DFT results

* wurtzite AlN (P63mc), Ca on Al's site next to Ge on Al's site, charge -1, spin 1/2, about C1 symmetry, nucleus: Al with 4 N at 1.88 to 1.90 Å, 5.15 Å from the atom with the most spin: PBEsol on HSE06 geometries (remark: this charge is never the stable one; the isotropic part lacks core polarization) isotropic hyperfine parameter a for ²⁷Al 16.8 MHz, ²⁷Al anisotropic hyperfine constant b (A∥ = a + 2b) 0.40 MHz
* corundum (aluminum(III) oxide), O–Cl defect pair (O_{i}–Cl_{O}), charge 0, spin 1/2, about C1 symmetry, nucleus: Al with 7 O at 1.86 to 2.17 Å, 1.86 Å from the atom with the most spin: r²SCAN on HSE06 geometries (remark: this charge is never the stable one; the isotropic part lacks core polarization) isotropic hyperfine parameter a for ²⁷Al -27.8 MHz, ²⁷Al anisotropic hyperfine constant b (A∥ = a + 2b) 0.70 MHz